rearrangement of a ring-shaped C5 cluster adsorbed on Mo(110) into adsorbed CCCCC, ring-C5: a ring of bare carbon atoms | rev-vdW-DF2 (remark: this method missed its lab check) | E_a from the adsorbed reactant 0.36 eV
surface reaction CHCHC_ads → CCHC_ads + H_ads on Rh(111) with 7.9 × 10¹⁴ cm⁻² of preadsorbed O, 1.01 nm² surface supercell | r²SCAN+rVV10//rev-vdW-DF2 (remark: the same calculation in rev-vdW-DF2 missed its lab check on clean surfaces' barriers; the layer rearranges into a higher form than its reference, and a lower one may exist; the search may have missed a lower arrangement of the layer; the slab's lower magnetic state isn't used) | E_a from the adsorbed reactant 1.01 eV | reverse activation energy relative to the separately adsorbed products 0.45 eV | TS energy shift, covered minus clean surface, gas-referenced 1.93 eV
the reaction CCHC* → CHC* + C* on Ru(0001) precovered with 3.9 CN per nm², 1.02 nm² cell | optB88-vdW//rev-vdW-DF2 (remark: the same calculation in rev-vdW-DF2 missed its lab check on clean surfaces' barriers; the layer rearranges into a higher form than its reference, and a lower one may exist) | E_a from the adsorbed reactant 1.14 eV
*CH3CH2CH3 → *CH3CH2CH2 + *H over Ir(211) | rev-vdW-DF2 (remark: this method missed its lab check) | E_a from the adsorbed reactant 0.29 eV | E_TS − E(gas-phase reactant) -0.23 eV
surface reaction SiH2I_ads → SiHI_ads + H_ads on tetragonal MoSi2(110) terminated by both Mo and Si atoms | rev-vdW-DF2 (remark: this method missed its lab check) | E_a from the adsorbed reactant 0.23 eV
SiI2N(CH3)2_ads → SiIN(CH3)2_ads + I_ads on silicon-terminated Mo3Si(110) | r²SCAN+rVV10//rev-vdW-DF2 (remark: the same calculation in rev-vdW-DF2 missed its lab check; the saddle has no imaginary mode on a rigid slab) | E_a from the adsorbed reactant 0.12 eV